optB86b-vdW gives L12 FePd3 (Pm-3m, cubic) a near-Fermi-level density of states (DOS, window half-width ≈ 0.4 eV) of 1.093 states/eV per atom, a degree of spin polarisation around E_F of -51.97 % and a maximum site-projected spin moment of 3.240 μB. In experiments on FePd3 (Pm-3m), the ordered moment is 2.73 μB (Cu3Au type, for Fe, 300 K, neutron diffraction and magnetization).

DFT (PBEsol) predicts that the monoclinic Cd4HgSeTe4(010) surface (Cm, monoclinic) (6.8 Å film) has a surface energy γ of 0.27 J m-2.

r2SCAN meta-GGA gives substitutional Pb on the Pt site in isoferroplatinum (FePt3) (1 in 24) (remark: not the ground state) an a-axis length of 3.913 Å, a doped-site bond distance d_avg, averaged over the 12 nearest neighbours of 2.836 Å and an atomic volume change ΔΩ/Ω_0 of 1.811 %.

r2SCAN meta-GGA predicts that substitutional Ca on the Mn site in L21 MnCo2Si (1 in 8) has a substitutional energy of 3.10 eV.

r2SCAN meta-GGA gives a neutral vacant Al site in orthorhombic ScNiAlO4 (Imma, orthorhombic) (28-atom cell) (remark: not the ground state) an average outward displacement of the defect's nearest neighbors of 0.270 Å and a greatest distance moved by any host atom of 0.332 Å.

v2-sregTM gives hexagonal YCuP (P-6m2, hexagonal) a near-Fermi-level density of states (DOS, window half-width ≈ 0.2 eV) of 0.470 states/eV per atom and a mean Fermi velocity ⟨v_F⟩ of 4.529 10⁵ m/s.

DFT-LDA predicts that Li4TeSeO8 (P2221) (remark: doubtful) has a direction-averaged hole mass m_h (harmonic mean) of 3.449 mₑ.

SOGGA predicts that the tetragonal YFe2GeP(100) surface (I4mm, tetragonal) (7.7 Å film) (remark: doubtful) has a net magnetic moment μ of 0.07 μB/atom.

PET-OMAD-S (machine-learned potential) predicts that the tetragonal MgY5Sc4(110) surface (P4/mmm, tetragonal) (9.7 Å film) has a surface energy γ of 0.91 J m-2.

r2SCAN meta-GGA gives a neutral Fe-on-Si antisite in ZrFe2Si (Fm-3m) (32-atom cell) (remark: doubtful: the moment doesn't fit the electron count, so bands are partly filled on this k-mesh) a total spin moment m_s of the cell of 5.158 μB and a maximum site-projected spin moment of 3.275 μB.

HSE06 hybrid DFT predicts that substitutional Ca on the Hf site (14-fold site) in orthorhombic Hf3AlN (Cmcm, orthorhombic) (16.7% Ca) has a near-Fermi-level density of states (DOS, window half-width ≈ 0.4 eV) of 0.392 states/eV per atom.

HSE03 gives monoclinic Ga4P2SbAs (Pm, monoclinic) a theoretical bandgap of 0.62 eV.